- dinickel silicide (Ni2Si) in Pnma, no. 62, copper incorporated on the silicon sublattice: PBEsol on r²SCAN geometries (remark: not checked against measurements) solution energy (against bulk Cu and bulk Si) 1.56 eV
- Ta2N in P-31m, Ga on N's site, the lowest of the inequivalent sites: RPBE on r²SCAN geometries (remark: not checked against measurements) solution energy (against bulk Ga and N2) 5.85 eV